Simulation summary

hexagonal NbPtSi (niobium platinum silicide) [P-62m] / r2SCAN meta-GGA / ρλ along the worst axis 22.6 ×10⁻¹⁶ Ω m²
monoclinic NaCoZr2F11 (sodium cobalt zirconium fluoride) [C2/m] / r2SCAN+U shifted to the HSE06 gap / refractive index at 589 nm for light polarized along c 1.48 / RI at 589 nm (along b) 1.50 / index of refraction for 589 nm light polarized perpendicular to the bc-plane 1.52
TlCoInCl6 [C2] / r2SCAN+U+rVV10 / thallium electric field gradient (Vzz) -5.63 ×10²¹ V/m² / thallium electric field gradient (EFG) asymmetry parameter 0.02 / cobalt electric field gradient (Vzz) 8.24 ×10²¹ V/m² / cobalt electric field gradient (EFG) asymmetry parameter 0.24 / magnitude of e²qQ/h at the Co site 83.7 MHz / position of the highest-frequency peak in the cobalt NQR spectrum 17.8 MHz
monoclinic Y6Ge2Te3S [C2/m] / r2SCAN+rVV10 / DOS(EF) 0.32 per eV per atom
tetragonal intermetallic BaMg6Ag2 [P4/mmm] / r2SCAN meta-GGA / spectral width of the indefinite-permittivity range 0.00 eV / mean imaginary dielectric constant ε₂ due to interband transitions at wavelengths of 800 to 2500 nm 42
tetragonal intermetallic Ta4CoAl [P4/mcc] / r2SCAN meta-GGA / Fermi-level DOS including spin-orbit effects 0.94 per eV per atom / cohesive energy including spin-orbit coupling 6.59 eV atom⁻¹
monoclinic intermetallic Nd3Pd5Sn5 [C2/m] / r2SCAN meta-GGA / cell volume per atom 21.8 Å3/atom
Ta4Nb3Co6 [R-3m] / r2SCAN meta-GGA / average Bader charge of Ta 0.71 e / average Bader charge of Nb 0.60 e / average Bader charge of Co -0.77 e
hexagonal intermetallic Sc3Pd5Zn [P6_3/mcm] / r2SCAN meta-GGA / number of 3d electrons per scandium atom in filled states 1.7 / scandium 3d band centre (filled states only, Fermi level at zero) -2.74 eV / number of 4d electrons per palladium atom in filled states 9.3 / palladium 4d band centre (filled states only, Fermi level at zero) -3.46 eV / number of 3d electrons per zinc atom in filled states 10 / zinc 3d band centre (filled states only, Fermi level at zero) -7.34 eV
Sr6CaMg [I4/mmm] / r2SCAN meta-GGA / calcium electric field gradient (Vzz) -0.01 ×10²¹ V/m² / magnesium electric field gradient (Vzz) 0.94 ×10²¹ V/m² / magnesium electric field gradient (EFG) asymmetry parameter 0.00 / magnitude of e²qQ/h at the Mg site 4.54 MHz / position of the highest-frequency peak in the magnesium NQR spectrum 1.36 MHz
tetragonal CsS2 (cesium sulfide) [I-42d] / r2SCAN+rVV10 / E above hull 37 meV/atom / cohesive energy per atom 3.15 eV atom⁻¹ / density ρ 3.11 g/cc
monoclinic BiMo2S2 (bismuth molybdenum sulfide) [P2_1/m] / r2SCAN meta-GGA / B0 75 GPa